Computed values

* monoclinic indium aluminum phosphide (In2Al3P5) (Cm), V_{P}^0 center (site 4 of 5), simulation box of 30 atoms: PBEsol average outward movement of the atoms coordinating the defect site -0.296 angstrom, maximum atomic displacement in the host lattice 0.415 angstrom
* tetragonal Al2AsSb (P-4m2), V_{As}^0 center, simulation box of 32 atoms: PBEsol average outward movement of the atoms coordinating the defect site -0.337 angstrom, maximum atomic displacement in the host lattice 0.532 angstrom
* MnCr2O4 (I41md), neutral Mn-on-Cr antisite, 28-atom cell: PBEsol average outward movement of the atoms coordinating the defect site 0.032 angstrom, maximum atomic displacement in the host lattice 0.166 angstrom
* NbS2 (P63/mmc), neutral Nb vacancy, 24-atom cell: PBE+D3(BJ) average outward movement of the atoms coordinating the defect site 0.010 angstrom, maximum atomic displacement in the host lattice 0.063 angstrom
* rhombohedral indium gallium sulfide (In3GaS6) (R3), V_{S}^0 center (site 1 of 2), simulation box of 30 atoms: PBEsol average outward movement of the atoms coordinating the defect site -0.132 angstrom, maximum atomic displacement in the host lattice 0.797 angstrom
* trigonal CdHg2SeTe2 (P3m1), V_{Cd}^0 center, simulation box of 24 atoms: r2SCAN average outward movement of the atoms coordinating the defect site -0.117 angstrom, maximum atomic displacement in the host lattice 0.291 angstrom
* Bi3Sb3Se4S2 (P3m1), neutral Se vacancy (site 1 of 4), 36-atom cell: r2SCAN+D3(BJ) average outward movement of the atoms coordinating the defect site -0.165 angstrom, maximum atomic displacement in the host lattice 0.414 angstrom
* rhombohedral In2NP (R3m), V_{P}^0 center, simulation box of 28 atoms: r2SCAN average outward movement of the atoms coordinating the defect site -0.186 angstrom, maximum atomic displacement in the host lattice 0.390 angstrom
* hexagonal niobium molybdenum selenide (NbMoSe4) (P-6m2), V_{Se}^0 center (next to 3 Nb), simulation box of 24 atoms: PBE+D3(BJ) average outward movement of the atoms coordinating the defect site 0.156 angstrom, maximum atomic displacement in the host lattice 0.287 angstrom
* In4Ga3P6As (Cm), neutral In vacancy (site 2 of 4), 28-atom cell: r2SCAN average outward movement of the atoms coordinating the defect site -0.155 angstrom, maximum atomic displacement in the host lattice 0.194 angstrom
* ferroelectric LiTaO3 (R3c), neutral Ta vacancy, 40-atom cell: PBEsol average outward movement of the atoms coordinating the defect site 0.260 angstrom, maximum atomic displacement in the host lattice 0.713 angstrom
* monoclinic CSi4 (C2/m), V_{Si}^0 center (site 2 of 4), simulation box of 30 atoms: r2SCAN average outward movement of the atoms coordinating the defect site -0.343 angstrom, maximum atomic displacement in the host lattice 0.652 angstrom
* Al2O4Zn spinel, Al_{Zn}^0 center, simulation box of 28 atoms: LDA average outward movement of the atoms coordinating the defect site -0.113 angstrom, maximum atomic displacement in the host lattice 0.118 angstrom
* tetragonal hafnium zirconium oxide (HfZrO4) (P-4m2), V_{Zr}^0 center, simulation box of 24 atoms: PBE average outward movement of the atoms coordinating the defect site 0.104 angstrom, maximum atomic displacement in the host lattice 0.195 angstrom
* hexagonal MoS2Te2W (P-6m2), V_{Mo}^0 center, simulation box of 24 atoms: rev-vdW-DF2 average outward movement of the atoms coordinating the defect site -0.085 angstrom, maximum atomic displacement in the host lattice 0.087 angstrom
* trigonal BaO6Sb2 (P-31m), V_{Sb}^0 center, simulation box of 27 atoms: PBEsol average outward movement of the atoms coordinating the defect site 0.184 angstrom, maximum atomic displacement in the host lattice 0.270 angstrom